Calculated properties

According to DFT (PBEsol), AlAsO4 (P3221, no. 154) (remark: doubtful) has a hole mass (harmonic mean over directions) of 4.007 m_e. According to DFT (LDA), ZnCd3Se2Te2 (Cm, no. 8) (-3% uniaxial strain along [001], other dimensions held) has a hole mass (harmonic mean over directions) of 0.187 m_e, an energy relative to the unstrained cell of 6.725 meV/atom and a uniaxial stress, positive in tension of -2.529 GPa. At the DFT (PBEsol) level, Sc2In3GaN6 (Cm) (remark: doubtful) shows a hole mass (harmonic mean over directions) of 0.659 m_e. At the DFT (r2SCAN) level, BeNaKF4 (P63, no. 173) (remark: doubtful) shows a hole mass (harmonic mean over directions) of 5.764 m_e.